DFT results

At the optB88-vdW//rev-vdW-DF2 level, dissociation of adsorbed cyclo[C(CH2CH3)CH2CH2CH2CH2CH2] into cyclo[C(CH2CH3)CH2CH2CH2CH2CH]* and H* on Ru(10-15) (remark: the same calculation in rev-vdW-DF2 missed its lab check) shows an activation energy from the adsorbed reactant of 0.24 eV.
According to r2SCAN+rVV10//rev-vdW-DF2, Mo(NH3)Br* dissociation to Mo(NH2)Br* and H* on the Mo/N termination of β-Mo2N(001) (remark: the same calculation in rev-vdW-DF2 missed its lab check) has an activation energy from the adsorbed reactant of 0.85 eV.
According to RPBE//rev-vdW-DF2, the reaction Mo((CH3)3CN)2(N(CH3)2)2* → Mo((CH3)3CN)2(N(CH3)2)* + N(CH3)2* on Mo(110) precovered with 4.6 O per nm² (1.75 nm² cell) (remark: the reactant is unbound in this method, so this means little) has an activation energy from the adsorbed reactant of 0.51 eV.
According to r2SCAN+rVV10//rev-vdW-DF2, the reaction BN* → B* + N* on Ir(111) (remark: the same calculation in rev-vdW-DF2 missed its lab check) has an activation energy from the adsorbed reactant of 1.10 eV.
According to RPBE//rev-vdW-DF2, SiH2I* dissociation to SiHI* + H* on Si-terminated PtSi(011) (cell axes ordered b < a < c) has an activation energy from the adsorbed reactant of 0.75 eV.
According to RPBE//rev-vdW-DF2, loss of one H atom from adsorbed AlHBr to the surface, forming AlBr* and H*, on Al-terminated Al3Ta(110) (remark: the top lies below the separated reactants or products) has an activation energy from the adsorbed reactant of 0.46 eV.
According to rev-vdW-DF2, HN(CH3)2* dissociation to N(CH3)2* + H* on the NiAl(110) surface exposing both Al and Ni (remark: this method missed its lab check) has an activation energy from the adsorbed reactant of 1.04 eV and an E_TS relative to the gas-phase reactant of -0.07 eV.
According to RPBE//rev-vdW-DF2, loss of one H atom from adsorbed CHC to the surface, forming C2* and H*, on Si-terminated CoSi2(111) has an activation energy from the adsorbed reactant of 1.44 eV.
According to r2SCAN+rVV10//rev-vdW-DF2, the CHNH* fragmentation step giving CH* + NH* on an Pt(111) slab (remark: the same calculation in rev-vdW-DF2 missed its lab check) has an activation energy from the adsorbed reactant of 1.62 eV.
At the optB88-vdW//rev-vdW-DF2 level, the fragmentation of adsorbed CCCCC into CCC and C2 adspecies on Si-terminated t-MoSi2(112) (remark: the same calculation in rev-vdW-DF2 missed its lab check; the surface itself rearranges) shows an activation energy from the adsorbed reactant of 1.98 eV.
At the RPBE//rev-vdW-DF2 level, the reaction Co(CO)3(NO)* → Co(CO)3* + NO* on Co/Si-terminated CoSi(100) precovered with 6.8 Cl per nm² (periodic surface cell of 1.17 square nanometres) (remark: the surface itself rearranges; a bond is so stretched that an adsorbate may be little more than its pieces; the layer rearranges into a higher form than its reference, and a lower one may exist; the reactant is unbound in this method, so this means little) shows an activation energy from the adsorbed reactant of 1.15 eV.
According to RPBE//rev-vdW-DF2, CH2NH* dissociation into CH2* and NH* on the Ni/Si-terminated NiSi(111) surface has an activation energy from the adsorbed reactant of 1.14 eV and an E_TS relative to the gas-phase reactant of -0.56 eV.
According to rev-vdW-DF2, the splitting of surface-bound Ir(CO) into one iridium adatom and adsorbed CO on the silicon-terminated (011) face of IrSi (unit-cell edges b < a < c) (remark: this method missed its lab check) has an activation energy from the adsorbed reactant of 1.49 eV.
According to RPBE//rev-vdW-DF2, the reaction CHNH2* → NH2* + CH* on Si/Ti-terminated C54-TiSi2(131) (axes a < b < c) has an activation energy from the adsorbed reactant of 0.72 eV.
According to r2SCAN+rVV10//rev-vdW-DF2, the dissociation of adsorbed HN(CH3)2 into adsorbed N(CH3)2 and H on Rh(111) (remark: the same calculation in rev-vdW-DF2 missed its lab check; the slab's lower magnetic state isn't used) has an activation energy from the adsorbed reactant of 1.29 eV and an E_TS relative to the gas-phase reactant of -0.32 eV.
At the optB88-vdW//rev-vdW-DF2 level, the dissociation of adsorbed OH into adsorbed H and O on Al/Co-terminated CoAl(110) (remark: the same calculation in rev-vdW-DF2 missed its lab check) shows an activation energy from the adsorbed reactant of 0.80 eV.
According to r2SCAN+rVV10//rev-vdW-DF2, the reaction CH3CHCH* → CH3CCH* + H* on Ni-terminated δ-Ni2Si(100) (axes b < a < c) (remark: the same calculation in rev-vdW-DF2 missed its lab check) has an activation energy from the adsorbed reactant of 1.02 eV.
At the RPBE//rev-vdW-DF2 level, the reaction Hf(N(CH3)2)3(NH2)* → Hf(N(CH3)2)2(NH2)* + N(CH3)2* on Hf/N-terminated HfN(100) shows an activation energy from the adsorbed reactant of 1.06 eV.
At the RPBE//rev-vdW-DF2 level, the reaction Ti(N(CH3)2)Cl* → TiCl* + N(CH3)2* on Al-terminated Al3Ti(110) (remark: the program warned about an electronic state) shows an activation energy from the adsorbed reactant of 1.03 eV.
According to RPBE//rev-vdW-DF2, the reaction HCHO* → HCO* + H* on Si-terminated tetragonal WSi2(112) has an activation energy from the adsorbed reactant of 1.26 eV and an E_TS relative to the gas-phase reactant of -0.01 eV.
According to rev-vdW-DF2, loss of one H atom from adsorbed C2H6 to the surface, forming C2H5* and H*, on Al-terminated CuAl2(001) (θ phase) (remark: this method missed its lab check) has an activation energy from the adsorbed reactant of 1.36 eV and an E_TS relative to the gas-phase reactant of 1.16 eV.
According to optB88-vdW//rev-vdW-DF2, the reaction Ru(tmm)(CO)2* → Ru(CO)2* + tmm* on Ru/Si-terminated CsCl-type RuSi(110) (tmm: trimethylenemethane) (remark: the same calculation in rev-vdW-DF2 missed its lab check; close to its periodic image, so may depend on the cell's size) has an activation energy from the adsorbed reactant of 1.14 eV.
According to RPBE//rev-vdW-DF2, the decomposition of adsorbed SiHOCH3 to adsorbed SiOCH3 and adsorbed H on silicon-terminated HfSi(210) (indexed with b < c < a) has an activation energy from the adsorbed reactant of 0.57 eV.
At the RPBE//rev-vdW-DF2 level, the CH2C(O)CHC(O)O* fragmentation step giving CH2C(CH)O* + CO2* on an Cu(111) slab shows an activation energy from the adsorbed reactant of 0.74 eV.